Simulation summary

[BKS (force field)] stishovite (silica) in P42/mnm: relative energy vs. the P1 polymorph = -271.2 meV atom⁻¹